Simulation summary

Compound	Case	Method	Remark	¹⁷O quadrupolar coupling constant C_Q [MHz]	Quadrupolar asymmetry parameter η$_Q$
a-InGaZnO$_4$ (cooling rate 3 K/ps)	O atom (bonded to 2 In, 1 Ga and 1 Zn; 2.53 Å from the defect) at interstitial H (charge -1; as H on metal; nearest metals Zn at 1.8 Å, In at 1.9 Å, Zn at 2.5 Å, In at 3.4 Å and Zn at 3.5 Å)	r2SCAN	such values missed their lab check; a learned potential made the glass; usually not the lowest form at this charge; includes a lasting rearrangement of the glass	2.54	0.45